Simulation summary

Al2LaO6Y (space group Imm2) by DFT-PBEsol -> electron effective mass 0.78 m₀